Simulation summary

GGA-PBEsol run on (100)-oriented tetragonal AuZrGe₂ surface in P4/nmm, 13.6 Å thick film finished: average nearest-neighbor distance = 2.687 Å, distance between the top and bottom atomic planes of the slab = 12.33 Å, separation of the closest pair of atoms = 2.617 Å